[transition-state theory with Eckart tunneling on PBE0-D3(BJ)//ωB97X-D3(BJ)] Co(acac)2 + Cl → Co(CH3C(O)CHC(CH2)O)(acac) + HCl in the gas phase, acac: acetylacetonate (remark: not checked against measurements): log10 of the high-pressure-limit rate constant (cm³ molecule⁻¹ s⁻¹) at 100 °C = -9.4, log10 of the high-pressure-limit rate constant (cm³ molecule⁻¹ s⁻¹) at 200 °C = -9.4, log10 of the high-pressure-limit rate constant (cm³ molecule⁻¹ s⁻¹) at 300 °C = -9.4, log10 of the high-pressure-limit rate constant (cm³ molecule⁻¹ s⁻¹) at 400 °C = -9.4
[a mean-field microkinetic model on RPBE//rev-vdW-DF2 (worse than guessing on published processes)] thermal ALD of Mo2N on Mo/N-terminated β-Mo2N(001) from MoBr4, then (CH3)2NNH2, doses: 10 Pa for 2 s then 100 Pa for 10 s, with 5 s purges (remark: this model missed its lab check; the model lacks some of a nitride's states, so a lack of growth may be false; growth from the precursor alone may be false; saturation is unsure, as dense layers rebuild the surface; no growth of Mo2N; that may be false, as this functional puts deposition too far uphill): net Mo deposition per ALD cycle at 100 °C = 0.00 atoms/nm², net N deposition per ALD cycle at 100 °C = 0.00 atoms/nm², net Mo deposition per ALD cycle at 200 °C = 0.00 atoms/nm², net N deposition per ALD cycle at 200 °C = 0.00 atoms/nm², net Mo deposition per ALD cycle at 300 °C = 0.00 atoms/nm², net N deposition per ALD cycle at 300 °C = 0.00 atoms/nm²
[TASK] silicon vacancy (V_Si) in the vicinity of the Si(111)-Si3N4 interface, site bonded to 1 N + 3 Si, 0.7 Å into Si from interface 1 (remark: one site in one model; a nearby site is lower; a lower state of another sort isn't counted; the defect moves or rebonds away from this site; includes a wider rearrangement of the stack; the same calculation in HSE06 missed its lab check): effective correlation energy U_eff at charge state +1 = 0.02 eV, effective correlation energy U_eff at charge state 0 = 0.55 eV
[HSE06 on r²SCAN geometries] amorphous Ga-Zn oxide (Ga:Zn = 1:1), 36 Ga atoms, defect-free, quenched sample 5 (remark: such values missed their lab check; a learned potential made the glass): ⁷¹Ga C_Q magnitude averaged over all sites = 16.6 MHz, mean absolute ⁷¹Ga quadrupolar coupling constant C_Q over the 32 sites coordinated by 4 O atoms = 16.7 MHz, mean absolute ⁷¹Ga quadrupolar coupling constant C_Q over the 4 sites coordinated by 5 O atoms = 16.0 MHz
[r2SCAN] a-InGaO (In:Ga = 2:1), O atom (bonded to 2 In and 2 Ga; 3.70 Å from the defect) at an O vacancy (charge +2; the missing O was bonded to 3 In and 1 Ga; nearest metals Ga at 1.8 Å, In at 2.1 Å, In at 2.1 Å, In at 2.6 Å and Ga at 3.8 Å) (remark: such values missed their lab check; a learned potential made the glass; includes a lasting rearrangement of the glass): ¹⁷O QCC (C_Q) = -1.39 MHz, EFG asymmetry parameter η = 0.57
[HSE06 ΔSCF on r²SCAN+rVV10 geometries] bare (-111) surface of monoclinic HfO2, C atom (bonded to 3 H and N; C-N 1.45 Å; one of 7 alike) of intact adsorbed Zr(NMe2)4, at a coverage of 0.76/nm² (remark: its lab check passed, but had no case like this): EB(C 1s) (adsorbate-free surface E_vac = 0, calibrated to one experimental line) = 290.59 eV
[rev-vdW-DF2] CH3CCHCCH adsorbate on NiAl(100), Al-terminated: q_Bader(ads) = -3.45 e, adsorbate-induced work function change, one adsorbate per 1.0 nm² = -0.10 eV, maximum harmonic vibrational wavenumber of the adsorbate = 2959 cm-1
[RPBE//rev-vdW-DF2] AlH(CH3)2Cl* + Cu* → Al(CH3)2Cl* + CuH* on η2-CuAl(001) (axes b < c < a) with mixed Al/Cu termination (remark: the saddle is only one stage's, and another may be higher; DFT didn't follow the whole path): activation barrier with respect to the separately adsorbed reactants = 0.66 eV
[harmonic transition-state theory on optB88-vdW//rev-vdW-DF2] Rh(c-CH2CHCHCHCHCH)* → Rh* + c-CH2CHCHCHCHCH* on Rh(211) (remark: the same calculation in rev-vdW-DF2 missed its lab check on barriers; an adsorbate's ring lies on the surface, and has nearly left its metal): log10 k_fwd (s⁻¹) at 200 °C = 6.7, log10 k_fwd (s⁻¹) at 300 °C = 7.8, log10 k_fwd (s⁻¹) at 400 °C = 8.5
[r2SCAN] RuSi (space group No. 221), vacancy-assisted Rh migration, occupying the Si lattice site, associated with a missing Si atom (remark: not checked against measurements): solute–vacancy binding energy (positive = attractive) = -0.04 eV
[harmonic transition-state theory on rev-vdW-DF2] reaction Ru(C2H5)Cp(CO)2* + O* → Ru(cyclo[CCHCHCHCH])(C2H5)(CO)2* + OH* on Ru(10-15) precovered with 5.9 O per nm², 1.69 nm² of surface per periodic cell (remark: this method missed its lab check on clean surfaces' barriers; the layer rearranges into a higher form than its reference, and a lower one may exist; the barrier may be far too high, as the path may not begin at the reactant's lowest pose; the search may have missed a lower arrangement of the layer; may be too fast, as any rise to the separated fragments isn't counted): log10 of the forward rate constant in s⁻¹ at 200 °C, per site at unit coverages = -6.0, log10 of the forward rate constant in s⁻¹ at 300 °C, per site at unit coverages = -2.5, log10 of the forward rate constant in s⁻¹ at 400 °C, per site at unit coverages = 0.0
[HSE06] C dangling bond (backed by three Si) with added OH near the interface of Al2O3 on 4H-SiC(0001), interface 2 (Al2O3 on the carbon face, (000-1), of 4H-SiC), 1.0 Å into the 4H-SiC (remark: one site in one model; involves a charge that breaks a bond of the interface's own; its depth differs with its charge): total spin moment in charge state -1 = 1 μ_B, Hirshfeld spin moment of the C atom carrying the most spin, charge state -1 = 0.10 μ_B
[r²SCAN+rVV10] layered hexagonal (held flat) ZnO with Na on 8.33% of the cation sites and Al on 8.33% of the cation sites, stress-free, one quasi-random Zn40Na4Al4O48 cell: ECN(Zn) = 4.4, average length of bonds to Zn = 2.025 Å, ECN(Na) = 4.8, average length of bonds to Na = 2.201 Å, ECN(Al) = 4.7, average length of bonds to Al = 1.867 Å
[r²SCAN on HSE06 geometries] rutile GeO2 (space group No. 136), substitutional Zn on the Ge site (Zn_Ge), charge +1, spin 3/2, about C2h symmetry, nucleus: Zn with 6 O at 1.95 to 2.06 Å, part of the defect, 2.06 Å from the atom with the most spin (remark: the isotropic part lacks core polarization): isotropic hyperfine coupling constant of ⁶⁷Zn = -19.4 MHz, ⁶⁷Zn dipolar hyperfine coupling T (A∥ = a_iso + 2T) = -5.37 MHz
[HSE06 on r²SCAN geometries] amorphous form of InGaZnO4, Ga atom (bonded to 4 O; 3.54 Å from the defect) at an O vacancy holding one H (charge -1; as H on metal; the missing O was bonded to 1 In and 2 Ga; nearest metals Ga at 1.7 Å, Ga at 1.8 Å, In at 2.4 Å, Zn at 2.8 Å and Zn at 3.2 Å) (remark: such values missed their lab check; a learned potential made the glass; metals trap two of the electrons, and in HSE06 such forms are almost never as stable as charge +1): quadrupole interaction constant C_Q of the ⁷¹Ga nucleus = -8.2 MHz
[r2SCAN] amorphous form of Ga2O3, O atom (bonded to 3 Ga; 2.48 Å from the defect) at an O vacancy holding one H (charge -1; as H on metal; the missing O was bonded to 3 Ga; nearest metals Ga at 2.0 Å, Ga at 2.0 Å, Ga at 2.6 Å, Ga at 2.7 Å and Ga at 3.0 Å) (remark: such values missed their lab check; a learned potential made the glass; metals trap two of the electrons): ¹⁷O QCC (C_Q) = 4.68 MHz, EFG asymmetry parameter η = 0.65
[r²SCAN ΔSCF on r²SCAN+rVV10 geometries] clean Mo(110) surface, Ru atom (bonded to 5 O, and to 2 Mo of the surface) of intact adsorbed Ru(acac)3, at a coverage of 0.65/nm² (remark: not checked against measurements; partly dissociated, with a bond stretched by over 18%; at best metastable, as a reacted form is lower; less sure for a transition metal in a compound): core-level Ru 3d5/2 binding-energy shift (relative to Ru bonded to 10 C in gaseous RuCp2, after adding the adsorbate-free surface's work function) = -0.81 eV, initial-state part of the Ru 3d5/2 shift (relative to Ru bonded to 10 C in gaseous RuCp2, after adding the adsorbate-free surface's work function) = 2.11 eV, final-state (screening) part of the Ru 3d5/2 shift (relative to Ru bonded to 10 C in gaseous RuCp2, after adding the adsorbate-free surface's work function) = -2.92 eV
[HSE06] Sn on Ga's site near the interface of amorphous Al2O3 on amorphous InGa3Zn2O8, 0.7 Å into the amorphous InGa3Zn2O8 from interface 1, at a site bonded to 4 O, Fermi level at the VBM of amorphous InGa3Zn2O8, against grey Sn and α-Ga (remark: one site in one model; a hybrid's energy for a metal is a doubtful reference; not checked against measurements): formation energy for a defect charge of +1 = -1.30 eV, formation energy for a defect charge of 0 = 2.04 eV
[r²SCAN+rVV10//rev-vdW-DF2] AlH3I* → AlH2I* + H* over the clean Al-terminated D023-ZrAl3(110) surface (remark: this method puts whole depositions too far uphill): ΔE_rxn (species adsorbed separately) = -0.24 eV
[PBEsol on HSE06 geometries] GaN, Ca–Ge defect pair (Ca_Ga–Ge_Ga), charge +1, spin 1/2, about C1 symmetry, nucleus: N with 3 Ga at 1.96 to 1.98 Å and 1 Ca at 2.25 Å, with the most spin: isotropic hyperfine parameter A_iso of ¹⁴N = 13.3 MHz, ¹⁴N anisotropic hyperfine constant b (A∥ = a + 2b) = 19.0 MHz, ¹⁴N NQCC = 0.57 MHz, net spin within the atom's Voronoi cell = 0.409 electrons
[HSE06 ΔSCF on r²SCAN geometries] hexagonal La2O3 (space group No. 164), Zr–vacancy defect pair (Zr_La–Va_O), charge +3, on the O site with 4 La at 2.37 to 2.45 Å, atom: Zr with 6 O at 2.14 to 2.18 Å, part of the defect (remark: such values missed their lab check, which had only other elements): Zr 3d XPS chemical shift vs. Zr on the La site (q = +1) = 0.05 eV
[harmonic transition-state theory on RPBE//rev-vdW-DF2] the reaction CH3C(O)CHCCH2* → CH2CCHC(CH2)O* + H* on Al/Ru-terminated RuAl(110): log10 k_fwd (s⁻¹) at 200 °C = 5.4, log10 k_fwd (s⁻¹) at 300 °C = 6.7, log10 k_fwd (s⁻¹) at 400 °C = 7.5, log10(k_rev/s⁻¹) at 300 °C, per site at unit coverages = 8.0, log10 of the probability of reaction per surface impingement from the gas at 300 °C = 0.0
[r²SCAN+rVV10] charge-neutral 180° DW in monolayer SnS-type GeS, at +2% strain along the armchair axis with the other axis held, started on a row with an upper metal, two walls per 6 cells (remark: not checked against measurements; the wall may be at a saddle, and functionals differ widely): DW energy EDW (negative if the striped state is preferred) = 238.07 meV/Å, ratio of the peak polar displacement between domain walls to that of the monodomain layer = 1.07
[PBEsol on HSE06 geometries] rutile SnO2 (space group P42/mnm), Re on Sn's site, charge +2, spin 1/2, about D2h symmetry, nucleus: Sn with 6 O at 2.04 to 2.14 Å, 3.22 Å from the atom with the most spin, mean of 2 alike: net spin within the atom's Voronoi cell = 0.031 electrons
[ωB97M-V//ωB97X-D3(BJ)] product complex of the vapor-phase ligand redistribution Ga(C2H5)F2 + Zn(C2H5)2 → Ga(C2H5)2F + Zn(C2H5)F, singlet state (remark: not checked against measurements): ΔH_298 with respect to the isolated reactants = -169.1 kJ mol⁻¹
[HSE06 on r²SCAN geometries] amorphous indium gallium zinc oxide with an atomic ratio of In:Ga:Zn = 4:2:3, Zn atom (bonded to 5 O; 3.12 Å from the defect) at interstitial H (charge -1; as H on metal; nearest metals Zn at 1.6 Å, In at 2.0 Å, Zn at 2.7 Å, Zn at 2.8 Å and Zn at 3.1 Å) (remark: such values missed their lab check; a learned potential made the glass; usually not the lowest form at this charge; includes a lasting rearrangement of the glass; the sign means little, as η is near 1): ⁶⁷Zn C_Q = -14.6 MHz
[PBEsol] α-cristobalite SiO2(101) surface with 4.9 single silanol groups per nm², band of the bend of CH bonded to two C and Hf (the 2nd highest in wavenumber of 6 such; 2 modes per cell) at the reacting site after the step O-H* + HfCp2Me2 → O-Hf(C5H5)2Me* + CH4, cell covering 1.6 square nanometres (remark: not checked against measurements; the product may have lower forms): integrated IR absorption intensity per cell, polarised along the surface normal = 0.5 km/mol
[r²SCAN+rVV10] isolated W adatom on Cu(100) whose top layer contains Pt at a fraction of 1/4 (remark: a lower site may have been missed; functionals disagree on its spin; the added element's arrangement is assumed): minimum adatom–Cu distance at the TS of the lowest-barrier hop = 2.33 Å, elevation above the unadsorbed surface's outermost atom at the activated state of the easiest hop = 1.44 Å, q_Bader(TS), lowest-barrier hop = 0.66 e, abs(μ_spin) on the adatom (Hirshfeld, easiest-hop saddle) = 2.38 μ_B
[r2SCAN] a-GaZnO (Ga:Zn = 1:5), H atom (neighbours Zn at 1.65 Å (which has 2 O), Zn at 1.73 Å (3 O); nearest O at 2.56 and 2.79 Å) at an O vacancy holding one H (charge 0; as H on metal; the missing O was bonded to 1 Ga and 2 Zn; nearest metals Zn at 1.6 Å, Ga at 1.9 Å, Zn at 1.9 Å, Zn at 3.1 Å and Zn at 3.5 Å) (remark: a learned potential made the glass; it may ionize in a larger cell; this form is never the stable one in HSE06): s contribution to the local spin moment in the PAW sphere = 0.034 electrons
[r²SCAN ΔSCF on r²SCAN+rVV10 geometries] hydroxylated wurtzite ZnO(0001) surface with 5.6 OH per nm² in bridge sites, C atom (bonded to H, N and C; one of 2 alike) of intact adsorbed pyridine, at a coverage of 0.92/nm² (remark: not checked against measurements; the slab has an unscreened polarization field; a bond of the surface opens): initial-state part of the C 1s shift (relative to C bonded to H, N and C in gaseous pyridine) = 0.20 eV
[ωB97M-V//ωB97X-D3(BJ)] gas-phase conversion of Rh(acac)(cod) to RhH(CH3O)(acac)(cod) via oxidative addition of CH3OH, acac: acetylacetonate, cod: 1,5-cyclooctadiene (remark: this method missed its lab check on transition metals' reaction enthalpies; a species has a lower, rearranged form): ΔH_rxn at 298 K = 93.4 kJ mol⁻¹, Gibbs free energy change for the reaction at 100 °C and 1 bar = 159.9 kJ mol⁻¹, Gibbs free energy change for the reaction at 200 °C and 1 bar = 178.0 kJ mol⁻¹, Gibbs free energy change for the reaction at 300 °C and 1 bar = 195.9 kJ mol⁻¹, Gibbs free energy change for the reaction at 400 °C and 1 bar = 213.6 kJ mol⁻¹
[LDA] ZnS (wurtzite), Mg content 25% of cation sites, zero external stress, single Zn36Mg12S48 SQS cell, concerted ferroelectric switching via layered hexagonal geometry (remark: the same calculation in r2SCAN+rVV10 missed its lab check; real films switch at far lower fields): intrinsic coercive field for forward switching, from the steepest slope of the energy path = 34.9 MV/cm, intrinsic coercive field from max. dE/dP along the path, backward switching = 34.7 MV/cm